First-principles data

individual H atom on the (111) surface of Pt; r²SCAN+rVV10 (remark: the program warned about an electronic state); adatom–Pt bond length (shortest) at the lowest-barrier diffusion transition state 1.77 Å; elevation above the unadsorbed surface's outermost atom at the activated state of the easiest hop 1.00 Å; q$_{Bader}$(TS), lowest-barrier hop -0.02 e; abs(m$_{s}$) of the adatom from Hirshfeld partitioning, saddle point of the lowest-barrier hop 0.00 Bohr magnetons
individual ruthenium adatom on a two-monolayer pseudomorphic platinum film on Ir(111); r²SCAN+rVV10 (remark: the added element's arrangement is assumed); adatom–Pt bond length (shortest) at the lowest-barrier diffusion transition state 2.45 Å; elevation above the unadsorbed surface's outermost atom at the activated state of the easiest hop 1.92 Å; q$_{Bader}$(TS), lowest-barrier hop 0.57 e; abs(m$_{s}$) of the adatom from Hirshfeld partitioning, saddle point of the lowest-barrier hop 3.01 Bohr magnetons